Simulation summary

LDA gives Ag_Mg in ordered LiMg₀.₅Cd₀.₅Bi (space group P4̄m2) (1/4 substitution) (remark: doubtful: it includes the strain energy of another functional's geometry) a substitutional energy of 1.22 eV.
HSE06 gives the (0 1 0) facet of cesium lithium lead selenide (CsLiPbSe₂) (space group C2/m) (9.0 Å slab) a mean nearest-neighbor separation of 2.782 angstrom, a separation of the film's two opposite outermost atomic planes of 7.247 angstrom and a shortest interatomic distance of 2.485 angstrom.